DFT results

r2SCAN+rVV10 predicts that C16H18O3 (P2_1, monoclinic) has an electrons per atom (filled shells, C 2p) of 2.8, a band centre from the valence band top (filled shells, C 2p) of -5.41 eV, an electrons per atom (filled shells, H 1s) of 0.6, a band centre from the valence band top (filled shells, H 1s) of -5.72 eV, an electrons per atom (filled shells, O 2p) of 4.3 and a band centre from the valence band top (filled shells, O 2p) of -5.26 eV.
r2SCAN predicts that YPdP (P2_1/m, monoclinic) has a nearest neighbours (Pd–P) of 2.52 Å and a nearest neighbours (Y–P) of 2.81 Å.
HSE06 gives Mn2TiSe6 (C2/m, monoclinic) a calculated band gap of 0.11 eV.
r2SCAN+rVV10 predicts that La3AsTe2 (P-3m1, trigonal) has a shear modulus of 33.4 GPa, a Young's modulus of 85.4 GPa, a Poisson ratio of 0.28, a density of 6.41 g/cm³, a hydrostatic bulk modulus of 63.9 GPa and a universal anisotropy index of 2.4.
r2SCAN + SOC predicts that beta-Mg2Si has a valence split off energy of 0.032 eV, a valence spin splitting of 0.00 meV, a valence spin splitting coefficient α of 0.00 eV Å, a conduction spin splitting of 0.00 meV and a conduction spin splitting coefficient α of 0.00 eV Å.
r2SCAN gives Zr4WC5 (R-3m, rhombohedral) a bulk modulus of 258 GPa.
r2SCAN+rVV10 gives NH4ZrF5·H2O (P2_1/c, monoclinic) a mean Bader charge (N) of -1.16 e, a mean Bader charge (H) of 0.56 e, a mean Bader charge (Zr) of 2.88 e, a mean Bader charge (O) of -1.26 e and a mean Bader charge (F) of -0.76 e.
r2SCAN gives YSc2Ag2 (Cmcm) a permittivity at 633 nm (ε1) of -2.9 and a permittivity at 633 nm (ε2) of 10.